Computed values

## YbB2O4Cl (P-1, no. 2)
r2SCAN results
separation of the two highest valence bands in the VBM spin channel: 0.41 eV
absolute energy difference between the majority- and minority-spin VBMs: 0.06 eV

## LaNiAu2 (Cmcm, no. 63)
r2SCAN results
product of resistivity and electron mean free path along the least favourable axis: 30.4 ×10⁻¹⁶ Ω m²